Computed values

Calculations on a free-standing (101) slab of polar orthorhombic (Pca21) HfO2 with 8 cation layers (polar c axis, 36 Å² surface cell with 2 H2O adsorbed per face and 1 H⁺ moved from the P+ face to the P− face) with one-shot HSE06 on r2SCAN+rVV10 orbitals and geometries (remark: not checked against measurements; the bare film is only metastable) yield an energy change per cell on H2O uptake, relative to the bare film (negative if favourable) of -7.736 eV. Calculations on a free-standing (111) slab of polar orthorhombic (Pca21) Hf0.5Zr0.5O2 with 5 cation layers (polar axis c, Hf and Zr in alternating planes, -1.5% biaxial strain, 1 × (OH⁻ on the positive face and H⁺ on the negative face) per 44 Å² cell) with LDA on r2SCAN+rVV10 geometries (remark: not checked against measurements; the bare film is only metastable) yield an E(products) − E(reactants) per pair of charges put on the faces when the bare slab takes up H2O of -2.791 eV.